DFT results

VASP (rev-vdW-DF2) run on LAU-framework SiO₂ at a temperature of 225 K and a pressure of 2 bar, 10% Kr, balance Ar, regeneration at 0.02 bar finished: cyclic adsorption capacity = 0.284 mmol/g
r2SCAN meta-GGA run on ReRh6Ir4 [C2/m] finished: formation enthalpy = -0.09 eV/atom